Formula & Symmetry & System & Method & Remark & Result & experiment \\
\hline
Ga3PAs2 & P3m1 & - & GGA-PBEsol & - & mass per unit volume 4.955 g/cm^3; ⟨d_NN⟩ 2.400 Å; lattice parameter a 3.950 Å; c 9.673 Å; avg. NN distance at the Ga site (4 neighbors) 2.419 Å & - \\
cubic Mn3Ge & Pm-3n & +2% uniaxial strain along [001] & GGA-PBEsol & - & mass per unit volume 8.758 g/cm^3; ⟨d_NN⟩ 2.297 Å; minimum first-shell coordination distance d_min of Mn 2.210 Å; longest Mn bond length in the first coordination shell 2.773 Å; average strain perpendicular to the loading direction -0.596 % & - \\
tetragonal CoPtSi2 & P4mm & - & GGA-PBEsol & - & mass per unit volume 10.14 g/cm^3; ⟨d_NN⟩ 2.338 Å; lattice parameter a 3.198 Å; c 4.965 Å; avg. NN distance at the Pt site (6 neighbors) 2.468 Å & - \\
hexagonal NiGe & P6/mmm & - & GGA-PBE & doubtful & mass per unit volume 7.576 g/cm^3 & - \\
trigonal Ga2InNSb2 & P3m1 & - & GGA-PBEsol & - & mass per unit volume 5.856 g/cm^3; ⟨d_NN⟩ 2.383 Å; lattice parameter a 4.013 Å; c 10.40 Å; avg. NN distance at the N site (4 neighbors) 2.291 Å & - \\
orthorhombic SnCdO2 & Aem2 & - & rev-vdW-DF2 & - & mass per unit volume 7.001 g/cm^3; ⟨d_NN⟩ 2.244 Å; lattice parameter a 11.27 Å; unit-cell edge length b 4.627 Å; c 4.786 Å; avg. NN distance at the Cd site (2 neighbors) 2.314 Å & - \\
MoPdSi & F-43m & - & GGA-PBE & - & mass per unit volume 7.372 g/cm^3; ⟨d_NN⟩ 2.564 Å; lattice parameter a 5.922 Å; avg. NN distance at the Pd site (8 neighbors) 2.564 Å & - \\
orthorhombic W3NbGeSi7 & Imm2 & - & GGA-PBEsol & - & mass per unit volume 9.137 g/cm^3; ⟨d_NN⟩ 2.618 Å; lattice parameter a 4.568 Å; unit-cell edge length b 9.141 Å; c 7.954 Å; avg. NN distance at the Nb site (10 neighbors) 2.645 Å & - \\
RuCu3 & R-3m & - & GGA-PBE & - & mass per unit volume 9.648 g/cm^3; ⟨d_NN⟩ 2.573 Å; lattice parameter a 2.611 Å; c 25.52 Å; avg. NN distance at the Ru site (12 neighbors) 2.632 Å & - \\
tetragonal RbCd2AsS & I-4m2 & - & GGA-PBE & - & mass per unit volume 4.174 g/cm^3; ⟨d_NN⟩ 2.702 Å; lattice parameter a 4.700 Å; c 15.03 Å; avg. NN distance at the S site (2 neighbors) 2.508 Å & - \\
trigonal PbHgSe2 & P3m1 & - & r2SCAN+D3(BJ) & - & mass per unit volume 7.279 g/cm^3; ⟨d_NN⟩ 2.706 Å; lattice parameter a 4.331 Å; c 15.89 Å; avg. NN distance at the Se site (3 neighbors) 2.706 Å & - \\
NaCl-type InTe & - & +0.5% biaxial strain in the (001) plane & DFT-LDA & - & mass per unit volume 7.122 g/cm^3; ⟨d_NN⟩ 3.030 Å; minimum first-shell coordination distance d_min of Te 3.030 Å; longest Te bond length in the first coordination shell 3.054 Å; strain perpendicular to the (001) plane -0.302 % & unstrained InTe (tetragonal, I4/mcm): density 6.29 g/cm³ \\
cubic Li3Bi & - & - & GGA-PBEsol & - & mass per unit volume 5.186 g/cm^3; ⟨d_NN⟩ 2.880 Å; lattice parameter a 6.652 Å; avg. NN distance at the Li site (8 neighbors) 2.880 Å & density 5.06 g/cm³ (Fm-3m), a = 6.722 Å (Fe3Si type) \\
tetragonal SrSnTi2O6 & P4/mmm & - & GGA-PBEsol & - & mass per unit volume 5.563 g/cm^3; ⟨d_NN⟩ 2.110 Å; lattice parameter a 3.901 Å; c 7.808 Å; avg. NN distance at the Ti site (6 neighbors) 1.951 Å & - \\
orthorhombic GeTeO4 & Cmmm & - & GGA-PBE & - & mass per unit volume 5.962 g/cm^3; ⟨d_NN⟩ 1.983 Å; lattice parameter a 6.817 Å; unit-cell edge length b 6.883 Å; c 3.137 Å; avg. NN distance at the Ge site (6 neighbors) 1.965 Å & - \\
monoclinic ordered WTiS1.5Se2.5 & Pm & - & PBE+D3(BJ) & - & mass per unit volume 6.806 g/cm^3; ⟨d_NN⟩ 2.461 Å; lattice parameter a 5.753 Å; unit-cell edge length b 3.276 Å; c 12.36 Å; conventional unit cell angle β 91.03 deg & - \\